First-principles data

According to RPBE on rescaled r²SCAN geometries, a substrate-free layer, 1.24 nm thick, parallel to the (111) plane of cubic copper (space group Fm3̄m, cubic) (6 atomic planes, ordered array of 9 O adatoms per nm² on the upper surface) (remark: functionals differ widely on its moments) has a density of states at the Fermi level (per atom of the conductor) of 0.381 states/(eV atom).
At the harmonic transition-state theory on rev-vdW-DF2 level, the reaction Mo((CH3)3CN)2(N(CH3)2)2* → Mo(CH3C(CH2)(CH3)N)((CH3)3CN)(N(CH3)2)2* + H* on Mo(110) precovered with 9.1 O per nm² (simulation cell of 1.75 nm² in the surface plane) (remark: this method missed its lab check on clean surfaces' barriers; the layer rearranges into a higher form than its reference, and a lower one may exist; may be too fast, as any rise to the separated fragments isn't counted) shows a log10 of the forward rate constant in s⁻¹ (200 °C) of 0.6, a log10 of the forward rate constant in s⁻¹ (300 °C) of 2.8 and a log10 of the forward rate constant in s⁻¹ (400 °C) of 4.3.
According to r²SCAN+rVV10, a shorted capacitor of polar (Pca21) Hf0.5Zr0.5O2 (001) on Ti-ended TiN(111) and under W(110) (8 cation planes thick, ordered alloy, rock-salt TiN and bcc W strained to fit the film, abrupt single-domain model, polarization counted from cubic fluorite, polarized toward the top interface, at the interface that the polarization points toward) (remark: not checked against measurements) has an areal density of contacts from the film's Hf to the electrode's W of 15.1 per nm², a shortest length of contacts from the film's Hf to the electrode's W of 2.83 Å and a mean length of contacts from the film's Hf to the electrode's W of 3.29 Å.
At the hybrid DFT (HSE06) level, vanadium on a lattice site in cubic diamond (carbon) (remark: less sure for a partly filled d or f shell; the host's gap may be too narrow; this method missed its lab check) shows a transition level above valence band (+1/0) of 1.31 eV, a transition level below conduction band (+1/0) of 3.99 eV, a transition level above valence band (0/-1) of 3.00 eV and a transition level below conduction band (0/-1) of 2.30 eV.
At the DFT (r2SCAN) level, a single Cl-for-O substitution in an amorphous InGaZnO₄ model obtained by cooling at 3 K ps⁻¹ (O site originally coordinated by Zn (1.99 Å) and two In (2.03, 2.05 Å), E_F at the CBM, referenced to ½Cl₂ and ½O₂) (remark: a learned potential made the glass; not checked against measurements; one site in one model) shows a formation energy (charge +1) of 0.92 eV.
According to r²SCAN + transition-state theory, H interstitial in an amorphous Ga-Zn mixed oxide (Ga:Zn = 1:2 by moles of metal) (N = 156 atoms, sample 3) (remark: a learned potential made the glass; the activation energy is too high, to judge by measurements) has an activation energy of the defect's diffusivity (charge +1, 100 to 400 °C) of 1.25 eV and a log10 of the diffusivity's Arrhenius prefactor in cm²/s (charge +1, 100 to 400 °C) of -1.0.
According to PBEsol on rescaled r²SCAN geometries, interstitial H in RuAl (space group Pm-3m) (under 1 bar of H2, if no compound forms) (remark: not checked against measurements) has a log10 of the solubility in H atoms per host atom (100 °C) of -6.5, a log10 of the solubility in H atoms per host atom (400 °C) of -4.9 and a log10 of the solubility in H atoms per host atom (800 °C) of -4.1.
At the transition-state theory on optB88-vdW//r²SCAN+rVV10 level, MoO2Cl2 adsorbed on a full inhibitor layer of ethanol (bound by EtOH → C2H5O* + ½ H2; 5.7 per nm²), less one molecule per cell, on clean (0001) facet of Ru (lateral cell area: 1.57 nm²) (remark: not checked against measurements; it binds more strongly between the inhibitors; the adsorbed precursor is ionized, so this holds only at about one per cell; with estimated vibrations) shows a Arrhenius activation energy of molecular desorption (400 °C) of 0.61 eV, a log10 of the rate constant of molecular desorption in s⁻¹ (250 °C) of 10.5, a log10 of the rate constant of molecular desorption in s⁻¹ (400 °C) of 11.8 and a log10 of the rate constant of molecular desorption in s⁻¹ (550 °C) of 12.7.